Computed values

| Formula | Symmetry | Case | Functional | Remark | Result | expt. |
|---|---|---|---|---|---|---|
| Sn2Al2BaO8 | P-3, no. 147 | - | rigid-ion Morse (force field) | - | lowest q = 0 optical phonon frequency ν_opt (minus sign if imaginary) 67.61 cm⁻¹ | - |
| Mn2Ir4TlAl | P4/mmm | - | rVV10 | not the ground state | lowest q = 0 optical phonon frequency ν_opt (minus sign if imaginary) 84.79 cm⁻¹ | - |
| Ir2NbTiY | I-4m2, no. 119 | - | PET-OMAD-S (machine-learned potential) | - | lowest q = 0 optical phonon frequency ν_opt (minus sign if imaginary) 102.5 cm⁻¹ | - |
| Zn3Cu2Mn3 | Immm, no. 71 | - | SevenNet-l3i5 (machine-learned potential) | - | lowest q = 0 optical phonon frequency ν_opt (minus sign if imaginary) 109.0 cm⁻¹ | - |
| Ni4PdPt3 | Pmm2, no. 25 | - | EAM (force field) | - | lowest q = 0 optical phonon frequency ν_opt (minus sign if imaginary) 41.15 cm⁻¹ | - |
| Lu2Pt5Si2 | P4/mmm | - | HSE06 | - | lowest q = 0 optical phonon frequency ν_opt (minus sign if imaginary) 72.26 cm⁻¹ | - |
| C8H10Sb2 | P2_1/c, no. 14 | - | CHGNet 0.3.0+D3(BJ) (machine-learned potential) | doubtful: it relaxed to a cell whose proportions differ from the given one's by over 8% | lowest q = 0 optical phonon frequency ν_opt (minus sign if imaginary) 36.23 cm⁻¹ | - |
| AlNbO4 | P2/c | - | MACE-MPA-0 (machine-learned potential) | - | lowest q = 0 optical phonon frequency ν_opt (minus sign if imaginary) 137.4 cm⁻¹ | - |
| TaAg3S3Te | R3m, no. 160 | - | r²SCAN | - | lowest q = 0 optical phonon frequency ν_opt (minus sign if imaginary) 38.98 cm⁻¹ | - |
| BiAuS2 | R-3m, no. 166 | - | SevenNet-0 (machine-learned potential) | - | lowest q = 0 optical phonon frequency ν_opt (minus sign if imaginary) -53.82 cm⁻¹ | - |
| TcCsF6 | R-3m, no. 166 | - | PET-MAD-S 1.6 (machine-learned potential) | - | lowest q = 0 optical phonon frequency ν_opt (minus sign if imaginary) 59.73 cm⁻¹ | - |
| InF3 | R-3c | - | PBEsol | - | lowest q = 0 optical phonon frequency ν_opt (minus sign if imaginary) 101.4 cm⁻¹; orientationally averaged electronic relative permittivity εr,∞ 2.321; n∞ (orientational average) 1.524; birefringence (ne − no) 0.014 | refractive index 1.453 (at 589 nm) |
| Pt2YGe2 | P4/nmm, no. 129 | at 9 GPa | r²SCAN | - | lowest q = 0 optical phonon frequency ν_opt (minus sign if imaginary) 57.19 cm⁻¹ | - |
| Al2STe2 | Imm2, no. 44 | - | BLYP | - | lowest q = 0 optical phonon frequency ν_opt (minus sign if imaginary) 73.27 cm⁻¹ | - |
| Pd2AuSn | P4/mmm | - | PBEsol | - | lowest q = 0 optical phonon frequency ν_opt (minus sign if imaginary) 86.07 cm⁻¹ | - |
| C5FeO5 | C2/c, no. 15 | at 1.5 GPa | r2SCAN+D3(BJ) | - | lowest q = 0 optical phonon frequency ν_opt (minus sign if imaginary) 45.01 cm⁻¹ | - |
| Ta3ZrGe2 | Fmm2, no. 42 | - | PET-OMAD-S (machine-learned potential) | - | lowest q = 0 optical phonon frequency ν_opt (minus sign if imaginary) 90.76 cm⁻¹ | - |
| GaAlAu2O4 | R-3m, no. 166 | - | LDA | - | lowest q = 0 optical phonon frequency ν_opt (minus sign if imaginary) 57.79 cm⁻¹ | - |
| CdAg2GeSe3Te | Cm, no. 8 | - | MACE-MPA-0+D3(BJ) (machine-learned potential) | - | lowest q = 0 optical phonon frequency ν_opt (minus sign if imaginary) 22.55 cm⁻¹ | - |
| V5Zr | Cmmm, no. 65 | - | r²SCAN | - | lowest q = 0 optical phonon frequency ν_opt (minus sign if imaginary) -46.91 cm⁻¹ | - |
| Sn4Co2Pd | C2/m, no. 12 | - | MACE-MPA-0 (machine-learned potential) | - | lowest q = 0 optical phonon frequency ν_opt (minus sign if imaginary) 80.09 cm⁻¹ | - |
| Mo11Co | Immm, no. 71 | - | EAM (force field) | - | lowest q = 0 optical phonon frequency ν_opt (minus sign if imaginary) 130.6 cm⁻¹ | - |
| Ta2Mg2SrO8 | R3m, no. 160 | - | SevenNet-l3i5 (machine-learned potential) | - | lowest q = 0 optical phonon frequency ν_opt (minus sign if imaginary) -105.8 cm⁻¹ | - |
| ZnPdSc2 | Fm-3m, no. 225 | - | LDA | doubtful: differences from other cells or methods may come from unequal k-meshes, smearings or other settings | lowest q = 0 optical phonon frequency ν_opt (minus sign if imaginary) 92.54 cm⁻¹ | - |
| GaNi12Fe2Ge | I4/mmm, no. 139 | - | PET-OMat-S (machine-learned potential) | - | lowest q = 0 optical phonon frequency ν_opt (minus sign if imaginary) 121.5 cm⁻¹ | - |
| In5RhHf | P4/mmm, no. 123 | - | PET-OMat-S (machine-learned potential) | - | lowest q = 0 optical phonon frequency ν_opt (minus sign if imaginary) 67.90 cm⁻¹ | - |
| AlRuNi2C | P4/mmm | - | HSE06 | - | lowest q = 0 optical phonon frequency ν_opt (minus sign if imaginary) 125.1 cm⁻¹ | - |
| ReAg2F6 | P-3m1, no. 164 | - | r²SCAN | - | lowest q = 0 optical phonon frequency ν_opt (minus sign if imaginary) -97.62 cm⁻¹ | - |
| Sn3Ag2GeTe6 | C2/m, no. 12 | - | PET-OMAD-S (machine-learned potential) | - | lowest q = 0 optical phonon frequency ν_opt (minus sign if imaginary) 31.45 cm⁻¹ | - |
| MgZn4Se2Te3 | R3m | - | MACE-MPA-0 (machine-learned potential) | - | lowest q = 0 optical phonon frequency ν_opt (minus sign if imaginary) 28.00 cm⁻¹ | - |
| HgZnSeTe | P3m1, no. 156 | - | PET-MAD-S 1.6 (machine-learned potential) | - | lowest q = 0 optical phonon frequency ν_opt (minus sign if imaginary) 16.24 cm⁻¹ | - |
| CoRu3NbTi3 | P4mm, no. 99 | - | PBEsol | - | lowest q = 0 optical phonon frequency ν_opt (minus sign if imaginary) 78.95 cm⁻¹ | - |